Computed values

## SnSi2Ge [Imm2]
PET-OMat-S (machine-learned potential) results
highest zone-centre vibration of the computed cell: 426.4 cm⁻¹
energy of mixing from SnSi3 and SnGe3 in the Imm2 structure: 17.70 meV/atom

## Sn<sub>4</sub>Au<sub>3</sub>CuSb<sub>4</sub> [P-43m, no. 215]
r2SCAN results
highest zone-centre vibration of the computed cell: 123.0 cm⁻¹
energy of mixing from AuSnSb and CuSnSb in the F-43m structure: 7.406 meV/atom